tetragonal Fe-Co-Sn compound FeCoSn4(100) surface [No. 97], 6.3 Å thick film
functional: HSE06 hybrid DFT
remark: doubtful
workfunction: 4.0 eV

hexagonal Laves phase WBe2, Ta at the W position (Ta_W), 1 of 12 replaced
functional: revTPSS
remark: doubtful: it includes the strain energy of another functional's geometry
substitutional energy: 0.3 eV

hexagonal titanium gold indium carbide (Ti4AuInC2) [No. 187], Pb at the In position (Pb_In), 1 of 4 replaced
functional: PET-OMAD-S (machine-learned potential)
substitutional energy: 0.3 eV

mercury thallium chloride (HgTlCl), (100)-oriented film, ~9 Å thick, indexed on the ordered crystal's axes
functional: HSE06 hybrid DFT
E_vac − E_CBM: 3.7 eV

rhombohedral Ba-La-Co compound BaLa2Co [No. 160]
functional: r2SCAN meta-GGA
elastic stiffness coefficient c13: 10.91 GPa
elastic stiffness coefficient c33: 27.29 GPa
elastic stiffness coefficient c44: 5.28 GPa
Poisson's ratio (Voigt–Reuss–Hill average): 0.387
longitudinal sound velocity vl (polycrystalline): 2.259 km/s
vt (polycrystal): 0.972 km/s

tetragonal barium aluminum telluride (BaAl2Te4) [No. 125], (100) slab, 16.9 Å thick film
functional: DFT (PBEsol)
ionisation energy: 5.4 eV

monoclinic SnSeTe [No. 5]
functional: GW (G₀W₀@r2SCAN)
calculated band gap Eg: 0.9 eV

Sr4MoAlO8 [Cmmm], neutral Al interstitial, 28-atom cell
functional: DFT (PBEsol)
near-Fermi-level density of states (DOS, window half-width ≈ 0.4 eV): 0.154 states/eV per atom
spin polarization ratio near the Fermi energy: 97.38 %
total spin moment per cell: 5 Bohr magnetons

Bi2In3SbTe9 [Cm]
functional: r2SCAN+D3(BJ)
atomic volume: 33 Å³ per atom

tetragonal Ti-V-Mn compound Ti3VMn4 [No. 123], neutral Mn antisite on the vanadium site (Mn_V), 32-atom supercell
functional: r2SCAN meta-GGA
remark: doubtful: the average over energy may be far from the value at the Fermi level itself, and can even change the other way
near-Fermi-level density of states (DOS, window half-width ≈ 0.4 eV): 0.925 states/eV per atom

orthorhombic barium platinum silicide (Ba2PtSi) [No. 38]
functional: HSE12s
near-Fermi-level density of states (DOS, window half-width ≈ 0.4 eV): 0.479 states/eV per atom

orthorhombic molybdenum rhenium selenide (MoReSe4) [No. 59], 2D sheet, number of layers: 1
functional: DFT-LDA
calculated band gap Eg: 0.0 eV

tetragonal cesium magnesium bromide (Cs2MgBr4) [No. 139], (100) slab, 10.7 Å thick film
functional: DFT (PBEsol)
ionisation energy: 5.4 eV

NaInGe [F-43m]
functional: DFT-LDA
near-Fermi-level density of states (DOS, window half-width ≈ 0.4 eV): 0.114 states/eV per atom

tetragonal magnesium iridium copper boride (Mg2Ir5CuB2) [No. 127], Zn at the Ir position (Zn_Ir) (4-fold site), 1 of 20 replaced
functional: DFT (PBEsol)
remark: doubtful
substitutional energy: 0.8 eV

monoclinic strontium copper germanide (SrCu3Ge2) [No. 12], (110) slab, 3.9 Å thick film
functional: r2SCAN+D3(BJ)-ATM
workfunction: 3.4 eV

monoclinic Sc-Pd-Zn compound Sc2PdZn5 [No. 11], neutral Pd-site vacancy (V_Pd), 32-atom supercell
functional: HISS
near-Fermi-level density of states (DOS, window half-width ≈ 0.4 eV): 0.324 states/eV per atom

Sc6SiTe5 [C2/m]
functional: optPBE-vdW
near-Fermi-level density of states (DOS, window half-width ≈ 0.4 eV): 0.558 states/eV per atom

rhombohedral scandium indium gallium nitride (Sc5InGaN7) [No. 160]
functional: DFT (PBEsol)
calculated widest band gap in the vicinity of the Fermi level: 0.252 eV
calculated energy gap between occupied and unoccupied states: 0.252 eV

triclinic SrSbH [No. 1]
functional: r2SCAN meta-GGA
atomic volume: 26 Å³ per atom

monoclinic GeS2O8 [No. 12], P at the O position (P_O) (site 2 of 3), 1 of 24 replaced
functional: r2SCAN+D3(BJ)-ATM
total spin moment per cell: 1 Bohr magnetons
maximum local spin moment: 0.327 Bohr magnetons

cubic CdPo(110) surface [No. 216], 9.5 Å thick film
functional: HSE06 hybrid DFT
E_vac − E_CBM: 3.9 eV

orthorhombic strontium nickel fluoride (SrNiF4) [No. 36], (010) slab, 21.5 Å thick film
functional: r2SCAN meta-GGA
remark: not the ground state
γ_surf: 0.5 J/m2

orthorhombic Cr-Rh-Ni compound CrRh2Ni5 [No. 55]
functional: vdW-DF-C09
near-Fermi-level density of states (DOS, window half-width ≈ 0.4 eV): 1.504 states/eV per atom

tetragonal Ba-Ca-Zn compound BaCa4Zn(110) surface [No. 123], 5.4 Å thick film
functional: DFT-LDA
remark: doubtful
near-Fermi-level density of states (DOS, window half-width ≈ 0.2 eV): 1.330 states/eV per atom

tetragonal TiMg2O4, Ga at the Ti position (Ga_Ti), 1 of 4 replaced
functional: DD-r2SCANH
total spin moment per cell: 1 Bohr magnetons

tetragonal ZnNaAsO4(100) surface [No. 82], 10.2 Å thick film
functional: r2SCAN meta-GGA
average distance from each atom to its closest neighbor: 1.809 Å
film thickness t from the outermost nuclear positions: 9.445 Å
minimum nearest-neighbour distance: 1.647 Å

MgRhPdZn [F-43m], Ca substituting for Mg, 1 in 8
functional: DFT-LDA
near-Fermi-level density of states (DOS, window half-width ≈ 0.4 eV): 0.300 states/eV per atom

cubic Ba-Pd compound Ba4Pd3 [No. 220], neutral interstitial Ba (Ba_i), 28-atom simulation cell, Ba-rich chemical potentials
functional: PET-OMat-S (machine-learned potential)
formation energy E_f: 1.8 eV

Au-In-Sn compound Au3In5Sn, (010)-oriented film, ~14 Å thick ({110} of the parent cubic lattice), outermost In replaced by Ag
functional: HSE06 hybrid DFT
calculated band gap Eg: 0.0 eV

rhombohedral InBP2 [No. 160]
functional: MS-PBEl
near-Fermi-level density of states (DOS, window half-width ≈ 0.4 eV): 0.058 states/eV per atom

tetragonal Zr-Ti-Au compound Zr2TiAu(110) surface [No. 123], 8.8 Å thick film
functional: vdW-DF
near-Fermi-level density of states (DOS, window half-width ≈ 0.2 eV): 1.260 states/eV per atom